DFT results

crystal	symmetry	system	functional	remark	result
m-zirconium(IV) oxide	-	C-N pair (C_{O}–N_{O}), charge +2, spin 1/2, on the O site with 3 Zr at a mean 2.09 Å and the O site with 3 Zr at a mean 2.09 Å, about C1 symmetry, nucleus: Zr with 6 O at 2.04 to 2.29 Å and 1 C at 2.41 Å, 2.41 Å from the atom with the most spin	HSE06	hardly checked against measurements for such a metal; much of the isotropic part may be the PAW potential's error; the isotropic part is numerically unsure by about 3 MHz; the orbital term is left out, and may be large; the isotropic part lacks core polarization	⁹¹Zr principal hyperfine coupling constant of smallest magnitude -18.1 MHz; A(⁹¹Zr) principal value (middle in magnitude) -18.9 MHz; ⁹¹Zr principal hyperfine coupling constant of largest magnitude -33.7 MHz
sphalerite-type ZnS(110) with one H2S for each top-layer Zn, one third of them dissociated into SH and H	-	C atom (in C2H6S; bonded to 2 H, C and S) of reacted EtSH (bonded to the surface, from which H2S came loose), areal coverage of 0.82 per square nanometer	HSE06 ΔSCF on r2SCAN+rVV10 geometries	its lab check passed, but had no case like this; the surface is metastable, as it has a lower form; other products may be lower	binding energy Eb of the carbon 1s level with respect to the vacuum level of the surface without adsorbates (calibrated to one measured line) 290.48 eV
the reaction MoI4* + H* → MoI3* + HI* on Si-terminated tetragonal MoSi2(112) precovered with 7.3 H per nm²	-	1.24 nm² cell	harmonic transition-state theory on r2SCAN+rVV10//rev-vdW-DF2	the same calculation in rev-vdW-DF2 missed its lab check on clean surfaces' barriers; the surface itself rearranges; the layer rearranges into a higher form than its reference, and a lower one may exist; it may split as it lands; only an estimate, as no saddle converged; may be too fast, as any rise to the separated fragments isn't counted	base-10 logarithm of the per-site forward rate constant in s⁻¹ at 200 °C and unit coverages -9.3; base-10 logarithm of the per-site forward rate constant in s⁻¹ at 300 °C and unit coverages -5.5; base-10 logarithm of the per-site forward rate constant in s⁻¹ at 400 °C and unit coverages -2.7
bare wurtzite ZnO(10-10)	-	ordered monolayer of the phosphonic acid C12H11O3P (R-PO(OH)2 → RPO3H* + H*, R = biphenyl-4-yl, H* on a surface anion), 3.98 molecules per nm², 2 per cell	optB88-vdW on rev-vdW-DF2 geometries	not checked against measurements; protons moved, so the layer isn't quite the equation's product	per-molecule reaction energy ΔEr (from the uncoated surface and gaseous reactant, ΔEr < 0 favorable) -3.97 eV
amorphous In-Zn mixed oxide with a molar In-to-Zn ratio of 1:3	-	O atom (bonded to 1 In and 3 Zn; 2.22 Å from the defect) at an O vacancy with one H 2.4 Å away (charge -1; as H on metal; the missing O was bonded to 1 In and 3 Zn; the metals nearest to the vacant site are In at 1.7 Å, Zn at 1.8 Å, Zn at 2.0 Å, Zn at 2.3 Å and In at 3.3 Å)	r2SCAN	such values missed their lab check; a learned potential made the glass; it may ionize in a larger cell; metals trap two of the electrons, and in HSE06 such forms are almost never as stable as charge +1	¹⁷O quadrupole coupling C_Q (eQV_zz/h) -1.64 MHz; electric field gradient asymmetry parameter 0.88
hafnium(IV) oxide	No. 29	Sr-vacancy pair (Sr_{Hf}–V_{O}), lowest-energy configuration for each charge state	HSE06	not checked against measurements	relaxation volume in charge state 0 9.2 Å³; slope of the defect formation energy versus biaxial strain in the (001) plane (tensile positive) for charge state 0 -118 meV/%; dE_f/dε (uniaxial stress ∥ [100], tensile ε > 0, q = 0) -60 meV/%
breaking of the Si-N bond by F⁻(aq) in silicon nitride modeled as the cluster SiF3-N(SiH3)2	-	explicit solvation by 4 further H2O, 1 mol dm⁻³ etchant, by an associative mechanism	ωB97M-V/SMD//B3LYP-D4	this method missed its lab check	ΔEel(separated reactants → TS4, Si–N scission) -111.2 kJ mol⁻¹; electronic energy of the post-reaction complex with respect to the separated reactants -128.7 kJ mol⁻¹
clean InAs(001)-β2(2×4)	-	reaction Ga(C2H5)3(g) → Ga(C2H5)2* + C2H5* (dissociative adsorption) at the two atoms of one dimer (bare As and bare As), upper dimer, 2.96 nm² supercell	RPBE//r2SCAN+rVV10	not checked against measurements	binding energy before reaction (negative if bound) 0.34 eV; ΔE_rxn from the separated reactants to the product -0.24 eV
reaction CoCp(CO)2* → Co(CO)2* + (Cp)* on Si-terminated CoSi2(111) precovered with 6.1 Co per nm²	-	surface cell area 1.49 nm²	optB88-vdW//rev-vdW-DF2	the same calculation in rev-vdW-DF2 missed its lab check on clean surfaces' barriers; DFT didn't follow the whole path	Ea,app (from the gas-phase reactant) -2.17 eV
aluminium nitride	-	Be-C pair (Be_{Al}–C_{N}), charge +1, spin 1/2, about Cs symmetry, nucleus: C with 1 N at 1.53 Å, 1 Be at 1.85 Å and 3 Al at 1.94 to 2.23 Å, part of the defect and with the most spin	HSE06	this charge is never the stable one	A(¹³C) principal value (smallest in magnitude) -12.3 MHz; middle principal component of the carbon-13 HFC tensor (ordered by magnitude) -13.3 MHz; A(¹³C) principal value (largest in magnitude) 145 MHz; part of the ¹³C hyperfine constant a_iso due to core-electron spin polarization -59.3 MHz
SiH3Cl* → SiH3* + Cl* on Ni/Si-terminated NiSi(111) with 1.9 Me-amd per nm²	-	1.54 nm² cell, Me-amd: N,N'-dimethylacetamidinate	harmonic transition-state theory on rev-vdW-DF2	this method missed its lab check on clean surfaces' barriers; the layer rearranges into a higher form than its reference, and a lower one may exist; the saddle has no imaginary mode on a rigid slab; the search may have missed a lower arrangement of the layer; a lower path, on which other bonds change too, may exist; the barrier may be too low, as DFT didn't follow the whole path; getting through the layer probably has a higher barrier	common logarithm of the rate constant of the back reaction in s⁻¹ per site, at 300 °C and unit coverages -0.4
reactant complex of the gas-phase ligand exchange Cu(P(CH3)3)Cp + Al(CH3)3 → Cu(P(CH3)3)(CH3) + Al(CH3)2Cp	-	in the singlet electronic state	ωB97X-D3(BJ)	-	d(Al–C) for the bond formed by the reaction 2.88 Å; MBO(Al–C) for the bond formed during the reaction 0.28
wet-etch step in which HCl in water breaks the In-N bond of the InN cluster model In(OH)2(H2O)-NHIn(OH)2(H2O)	-	1 M pre-complexed etchant, +3 explicit H2O, new metal-ligand bond forms first	LC-ωPBE-D3(BJ)/SMD//B3LYP-D4	this method missed its lab check; the change with temperature is unreliable; the metal has fewer neighbors than in many solids, so may react far more easily than its film; the metal may hold too few waters; ωB97M-V's barriers on metals are below measured ones; forms with a further bridge, which can be much lower, were left out	per-bond log10 TST rate (rate in s⁻¹) for 1 M preassociated etchant at T = 80 °C 3.7
reaction Cu(Me-amd)* → Cu(CH3NC(CH3)NCH2)* + H* on Al-terminated θ-CuAl2(001) precovered with 21.9 Cu per nm²	-	1.46 nm² cell, Me-amd: N,N'-dimethylacetamidinate	optB88-vdW//rev-vdW-DF2	the same calculation in rev-vdW-DF2 missed its lab check on clean surfaces' barriers; the layer has a lower arrangement that the search missed; the surface itself rearranges; counts from the reactant's rearranged layer; the top may be too high, as its layer is in a higher form than the reactant's; the layer is metastable	Ea,app (from the gas-phase reactant) -2.97 eV
gallium mononitride	-	Ca-vacancy pair (Ca_{Ga}–V_{N}), charge +1, spin 1/2, about Cs symmetry, nucleus: Ca with 3 N at 2.21 to 2.25 Å, part of the defect, 3.21 Å from the atom with the most spin	DD-PBE0 on HSE06 geometries	the isotropic part lacks core polarization	a_iso for calcium-43 -39.1 MHz; anisotropic ⁴³Ca hyperfine constant b (A∥ = a + 2b) -5.26 MHz
AlSc	No. 221	vacancy-mediated migration of Ge, on the Al sublattice, in a pair with one Al vacancy	RPBE on r2SCAN geometries	not checked against measurements; the whole cell distorts, so it may depend on the cell's size; an upper bound; activation energies built on it missed their lab check	migration energy for three-dimensional diffusion 2.45 eV; E_saddle,max (solute hops) − E_min (solute–vacancy pair) 1.86 eV
tantalum disilicide	No. 180	free-standing [2-1-10] nanowire (d = 1.07 nm), 30 atoms/cell, cell formula Ta10Si20	RPBE on rescaled r2SCAN geometries	partly reconstructed from the ideal cut; functionals differ widely on its moments	Fermi-level DOS per atom 0.637 states/(eV atom)
rhodium monosilicide	No. 62	Br_{i} diffusion, Br on the Si site with that atom kicked out in the ground state, along the fastest diffusion direction, [010]	r2SCAN + harmonic transition-state theory	not checked against measurements; the lowest interstitial has a host atom off its site, which may take a high barrier to reach; the small cell strains the interstitial, raising its energy; the small cell strains the saddle, raising its energy; a lower path may have been missed; most of the impurity would be trapped at vacancies, so a measured diffusivity would be lower	log₁₀ D (D in m²/s) at 100 °C -36.0; log₁₀ D (D in m²/s) at 400 °C -23.0; log₁₀ D (D in m²/s) at 800 °C -17.0; apparent activation energy of the diffusion coefficient at 400 °C 2.15 eV; common logarithm of the diffusion frequency factor D₀ in m²/s at 400 °C -6.9
Hf0.5Zr0.5O2 (polar orthorhombic Pca2₁) doped with Eu on 12.5% of the cation sublattice and charge-balanced by vacancies on 3.12% of O sites	-	zero pressure, single Hf14Zr14Eu4O62 SQS realization, lowest switching path found with all atoms free to move independently, 32 f.u.	HSE06 on r2SCAN+rVV10 geometries	not checked against measurements	activation barrier for ferroelectric switching 67.8 meV per formula unit
amorphous In-Zn mixed oxide with a molar In-to-Zn ratio of 5:1	-	In atom (neighbours O at 2.11, 2.14, 2.15, 2.23, 2.30 and 2.40 Å; nearest metal In at 3.21 Å), quenched structure 5, no defects	r2SCAN ΔSCF	not checked against measurements; a learned potential made the glass	In 3d chemical shift in binding energy, referenced to the average of all In sites in the defect-free film -0.04 eV
beta-trisilicon tetranitride	No. 176	Ir interstitial defect, charge 0, spin 1/2, about C1 symmetry, nucleus: N with 3 Si at 1.75 Å, 2.76 Å from the atom with the most spin	PBEsol on HSE06 geometries	-	¹⁴N isotropic hyperfine coupling constant 6.96 MHz; ¹⁴N anisotropic hyperfine constant b (A∥ = a + 2b) 2.05 MHz; ¹⁴N nuclear quadrupole coupling constant -1.51 MHz; integrated spin magnetization in the atom's Voronoi volume 0.046 electrons
a single Sn adatom at a B step (with a triangular microfacet) of Au(111)	-	-	transition-state theory on r2SCAN+rVV10	this method missed its lab check on barriers	rate constant k(25 °C) per path for descent of the step by hopping 64000 s⁻¹; rate constant k(100 °C) per path for descent of the step by hopping 2e+06 s⁻¹; rate constant k(250 °C) per path for descent of the step by hopping 9.7e+07 s⁻¹; rate constant k(400 °C) per path for descent of the step by hopping 8.4e+08 s⁻¹
amorphous In-Ga-Zn oxide (In:Ga:Zn = 2:1:1)	-	Zn atom (bonded to 4 O and 1 H; to 4 O without the defect; 2.07 Å from the defect) at an O vacancy holding one H (charge -1; as H on metal; the missing O was bonded to 1 Ga and 2 Zn; nearest metals Zn at 1.6 Å, Ga at 1.6 Å, Zn at 2.6 Å, Zn at 2.7 Å and Zn at 3.4 Å)	r2SCAN	not checked against measurements; a learned potential made the glass; it may ionize in a larger cell; metals trap two of the electrons, and in HSE06 such forms are almost never as stable as charge +1; without the cell's charged background, about 0.2 eV higher per unit of positive charge; with the core hole its sign may differ	ΔEB(Zn 1s, initial state) with respect to the pristine-film Zn average 0.03 eV; defect-induced initial-state shift in the Zn 1s binding energy of the same atom 0.03 eV
the reaction CH3CH2OH* → CH3CHOH* + H* on Mo(110) precovered with 5.3 I per nm²	-	1.12 nm² cell	RPBE//rev-vdW-DF2	the barrier may be too high, as the path starts above the reactants' lowest state	Ea,app (from the gas-phase reactant) 1.57 eV; ΔEa,app (covered − clean), with gas-phase reference states 0.92 eV